DFT results

formula & space group & method & result \\
\hline
SrCo3Rh3As4 & P-6m2 & r²SCAN & bulk modulus B 152 GPa \\
Cu4Zr6N6Se5 & R-3m & r²SCAN & total magnetic moment per atom 0.00 Bohr magnetons per atom \\